| compound | symmetry | functional | remark | mixing enthalpy with respect to Fm3̄m Pb₂TiSnO₆ and Fm3̄m Sr₂TiSnO₆ [meV atom⁻¹] |
|---|---|---|---|---|
| SrPbTiSnO₆ | F4̄3m, No. 216 | PBE+U | doubtful: the cell and its end members may not have kept one structure | -1.186 |